Calculated properties

| Compound | System | Functional | Outward dipole moment change Δμ per cell after the reaction step, relative to the surface before it, excluding any gas-phase product [e Å] |
|---|---|---|---|
| H-covered Si(111) | reaction SiH3(g) + H* → SiH4(g) (abstraction by a radical) at a surface Si atom, 1.15 nm² cell | r²SCAN+rVV10 | -0.01 |